First-principles data

With LAK on r2SCAN geometries, we obtain for an In atom (bonded to 6 O; to 5 O without the defect; 3.88 Å from the defect) at an O vacancy (charge 0; the missing O was bonded to 4 In; nearest metals In at 2.0 Å, In at 2.1 Å, In at 2.2 Å, In at 2.6 Å and Ga at 3.5 Å) in a-In–Ga–Zn–O with cation ratio In:Ga:Zn = 3:1:2 (remark: such values missed their lab check, which had only other elements; a learned potential made the glass; includes a lasting rearrangement of the glass) a quadrupole coupling constant C_Q of ¹¹⁵In of -180 MHz.
Calculations on an As dangling bond bonded to three Ga in the HfO₂/GaAs(110) interfacial region (1.2 Å into the GaAs from interface 2, the lower (110) face of GaAs against HfO2, total charge 0, reaction: As• + HCl → As-Cl + H) with DFT-r2SCAN (remark: one path at one site in one model; not checked against measurements) yield a reaction energy from isolated reactants to isolated products of 2.09 eV.
Calculations on Mg on Hf's site next to Sn on Hf's site in monoclinic HfO2 [P21/c] (charge -1, spin 1/2, about C1 symmetry, nucleus: O with 1 Hf at 2.17 Å, 1 Mg at 2.17 Å and 1 Sn at 2.21 Å, with the most spin) with r2SCAN on HSE06 geometries (remark: this charge is never the stable one) yield an eQV_zz/h at the ¹⁷O nucleus of -12.8 MHz and a N↑ − N↓ in the atom's Voronoi cell of 0.773 electrons.
Calculations on an In atom (neighbours O at 2.06, 2.10, 2.12, 2.15 and 2.33 Å; nearest metal Ga at 2.94 Å) in amorphous InGaO_x (In/Ga = 1/5) (pristine, quenched model 7) with HSE06 ΔSCF on r2SCAN geometries (remark: not checked against measurements; a learned potential made the glass) yield an In 3d binding energy relative to the average for indium in the defect-free film of 0.13 eV.
With PBEsol ΔSCF on r2SCAN+rVV10 geometries, we obtain for a Cl atom (in Cl3Zr; bonded to Zr; accepting an H bond from O) of the adsorbed product of the step O-H* + ZrCl4 → O-ZrCl3* + HCl on OH-terminated β-Ga₂O₃(010) with 5.8 terminal and 5.8 bridging hydroxyls per nm² (coverage 0.73 × 10¹⁴ cm⁻²) (remark: not checked against measurements; the product may have lower forms) a Cl 2p3/2 core-level shift (CLS) from the line of Cl bound to Zr in gas-phase ZrCl₄ of -2.17 eV.
Calculations on the gas-phase reaction between Ir(acac)(CO)₂ and AlH(CH₃)₂ that forms IrH(CO)₂ and Al(acac)(CH₃)₂ (acac: acetylacetonate) with r2SCAN-D4//ωB97X-D3(BJ) (remark: not checked against measurements; a lower saddle may exist) yield an enthalpy of the singlet transition state for step 2 of 2 relative to the separated reactants at 298 K of -130.8 kJ/mol.
With r2SCAN on r2SCAN+rVV10 geometries, we obtain for a C atom (in a molecule with no bond to the surface; bonded to 3 H and C; one of 2 alike) of intact adsorbed SiHMe(OEt)2 on α-cristobalite SiO2(101) with 4.9 single silanols per nm² (coverage 0.61 per nm²) a Bader atomic charge q(C) in the electronic ground state of 0.00 e, a C Bader charge (core-hole state, incl. hole charge) of -1.10 e, an adsorbate Bader electron gain in the core-hole state (overstates charge transfer) of 0.05 and a peak-to-peak variation of the initial-state carbon 1s shift among like atoms of 0.05 eV.
With DD-PBE0 on r2SCAN geometries, we obtain for Co_i in amorphous WO₃ (defect charge +3, ensemble average over cells) (remark: not checked against measurements; a learned potential made the glass; a saddle is unconfirmed; a lower path may be missing) an Em (10 Å, from lowest-energy site) of 2.87 eV.
With harmonic transition-state theory on optB88-vdW//rev-vdW-DF2, we obtain for the reaction Si3H8* + Cl* → SiH3SiH2SiH2* + HCl* on Si-terminated MnP-type RhSi(011) (axes b < a < c) precovered with 7.6 Cl per nm² (1.58 nm² cell) (remark: the same calculation in rev-vdW-DF2 missed its lab check on clean surfaces' barriers; an adsorbed state may be short-lived; the layer rearranges into a higher form than its reference, and a lower one may exist; may be too fast, as any rise to the separated fragments isn't counted) a base-10 logarithm of the per-site forward rate constant in s⁻¹ at 200 °C and unit coverages of -1.6, a base-10 logarithm of the per-site forward rate constant in s⁻¹ at 300 °C and unit coverages of 0.5 and a base-10 logarithm of the per-site forward rate constant in s⁻¹ at 400 °C and unit coverages of 2.0.
Calculations on a regular Si-O bond near the interface of SiO₂ on Si(001) (0.7 Å into the amorphous SiO2 from interface 1, total charge 0, reaction: among the atoms of Si-O + HCl, a step that breaks Cl-H and forms Si-Cl and O-H) with r2SCAN+rVV10 (remark: one path at one site in one model; a more direct path may be much lower; not checked against measurements) yield a forward barrier height of 1.63 eV and a reverse activation energy of 0.18 eV.
Calculations on an O atom (bonded to 3 In and 1 Zn; 3.96 Å from the defect) at interstitial H (charge +1; as a hydroxyl; nearest metals In at 2.5 Å, Zn at 2.5 Å, Zn at 2.8 Å, In at 2.9 Å and In at 3.0 Å) in a-In–Ga–Zn–O with cation ratio In:Ga:Zn = 3:2:1 with LAK on r2SCAN geometries (remark: such values missed their lab check; a learned potential made the glass) yield a ¹⁷O quadrupole coupling C_Q (eQV_zz/h) of -1.38 MHz.
With RPBE + defect scattering theory, we obtain for a defect pair of an O interstitial and an Al vacancy (Oᵢ–V_{Al}) in cubic IrAl [Pm-3m, cubic] (remark: not checked against measurements; only metastable, as the same atoms are lower as a pair) a residual resistivity per atomic percent in the dilute limit of 39.6 μΩ cm per at.%.
With harmonic transition-state theory on RPBE//rev-vdW-DF2, we obtain for the reaction RuO(cymene)* → RuO* + cymene* on Ru(10-11) (cymene: p-cymene) (remark: an adsorbate's ring lies on the surface, and has nearly left its metal; the barrier may be far too high, as the path may not begin at the reactant's lowest pose) a log10 of the rate constant of the forward reaction in s⁻¹ at 200 °C of 5.5, a log10 of the rate constant of the forward reaction in s⁻¹ at 300 °C of 6.8 and a log10 of the rate constant of the forward reaction in s⁻¹ at 400 °C of 7.8.
With RPBE//rev-vdW-DF2, we obtain for fluorine transfer from adsorbed SiCl₃F to the Si-terminated HfSi(210) surface (b < c < a setting) to form adsorbed SiCl₃ (remark: not checked against measurements) a ΔE of reaction with adsorbates at infinite separation of -1.50 eV.
With optB88-vdW//rev-vdW-DF2, we obtain for SiI₂OH* dissociation to SiIOH* and I* on Mo/Si-terminated t-MoSi₂(110) (remark: the same calculation in rev-vdW-DF2 missed its lab check; the top lies below the separated reactants or products) an activation energy (Ea) relative to the adsorbed reactant state of 0.07 eV.
Calculations on the Ge(OH)₃-GeH₃ germanium cluster model with its Ge-Ge bond oxidized by H₂O₂ and F⁻ in aqueous solution (3 extra explicit H2O, preassociated etchant at 1 mol/L, multistep oxidation) with r2SCAN-D4/SMD//B3LYP-D4 (remark: this method missed its lab check; ωB97M-V's barriers for Ge and SiGe are far above those from measured etch rates) yield a Δ‡G at 25 °C (greatest increase from the reactants or any preceding local minimum) of 60.8 kJ/mol and a base-10 logarithm of the per-bond Eyring rate in s⁻¹ at 25 °C and a pre-associated etchant concentration of 1 mol L⁻¹ of 2.1.
With ωB97M-V/C-PCM//B3LYP-D4, we obtain for the aqueous cleavage of the Si-Ge bond of SiH2-Ge on an edge of a ten-atom cage cut from silicon and capped with H, as on a (100) face, with Si elsewhere (a cluster model of SiGe) by HF (explicit solvation by 3 further H2O, 1 mol dm⁻³ etchant, by an associative mechanism) (remark: this method missed its lab check; no saddle was found, so a constrained structure stands in for it) a G_rel(TS2) at 25 °C (Si–Ge bond rupture, isolated reactants = 0) of 112.1 kJ/mol.
With ωB97M-V/SMD//B3LYP-D4, we obtain for the OH⁻-induced splitting of the Si–Si linkage in SiH(SiH₃)(OH)-SiH₃ (a molecular model of silicon) in water with N(CH₃)₄⁺ present (reactants plus 3 explicit H2O, preformed etchant complex conc. 1 M, associative mechanism) (remark: this method missed its lab check) a Δ‡G at 25 °C (greatest increase from the reactants or any preceding local minimum) of 53.0 kJ/mol and a base-10 logarithm of the per-bond Eyring rate in s⁻¹ at 25 °C and a pre-associated etchant concentration of 1 mol L⁻¹ of 3.5.
Calculations on a defect pair of Mg at the Hf position and Sc at the Hf position (Mg_{Hf}–Sc_{Hf}) in HfZrO₄ [Pc, monoclinic] (-1 charge state, polar o-phase, Hf and Zr ordered on alternate (001) planes) with DFT-r2SCAN yield a Bader effective charge of an individual Zr atom at a distance of 4.7 Å from the defect center of 2.66 e.
Calculations on a free-standing 0.42 nm diameter [110] nanowire of Mo [Im-3m] (4 atoms per repeat) with RPBE on rescaled r2SCAN geometries (remark: this method missed its lab check on elements' work functions) yield an electron work function of 3.46 eV.
Calculations on SiH₂I₂* → SiH₂I* + I* over Si-terminated NiSi₂(111) in the presence of 5.2 CH₂CHCH₂ per nm² (1.15 nm² of surface per periodic cell) with r2SCAN+rVV10//rev-vdW-DF2 (remark: the same calculation in rev-vdW-DF2 missed its lab check on clean surfaces' barriers; the layer has a lower arrangement that the search missed; the barrier may be too high, as the path starts above the reactants' lowest state; the surface itself rearranges; the layer rearranges into a higher form than its reference, and a lower one may exist; the search may have missed a lower arrangement of the layer; only an estimate, as no saddle converged; it binds differently on the clean surface) yield a ΔEa,app (covered − clean), with gas-phase reference states of 1.46 eV.
Calculations on P at the Ti position (P_{Ti}) in rhombohedral BaTiO₃ [R3m, rhombohedral] (chemical potentials referenced to the elemental phases) with rev-vdW-DF2 with HSE06 band edges (remark: not checked against measurements) yield a formation energy (EF = Eg/2) of 3.27 eV and a stable charge state q at midgap EF of 1 e.
With ωB97M-V/SMD//B3LYP-D4 with no outer waters, we obtain for aqueous [Te(C4H2O6)(OH)4]²⁻ (octahedral, singlet, ligand bound by 2 alcohol O; ligand, in any protonation state: L-tartrate) a HOMO energy level (E_HOMO) of -9.317 eV, a lowest virtual orbital energy εL (possibly a diffuse state) of -0.216 eV, a continuum solvation energy of -771.7 kJ/mol and a dipole moment (origin at the center of mass) of 15.45 D.
Calculations on the reaction Hf* + 4 F* + 2 THF(g) → Hf vacancy + HfF4(THF)2(g) at a top Hf atom (originally bonded to 6 F) on HfF4(100) (1.52 nm² cell) with r2SCAN+rVV10 (remark: not checked against measurements) yield an overall ΔE per removed atom of 1.57 eV.